Calculated properties

When the complex formed by a chlorine dopant on an oxygen site and a scandium dopant on a zirconium site in baddeleyite (ZrO₂) (charge -1, spin 1/2, on the O site with 3 Zr at a mean 2.09 Å, about C1 symmetry, nucleus: Zr with 7 O at 2.05 to 2.30 Å, 5.6 Å from the atom with the most spin) is calculated with r2SCAN on HSE06 geometries (remark: not checked against measurements), the quadrupole coupling eQVzz/h of ⁹¹Zr is -25.4 MHz.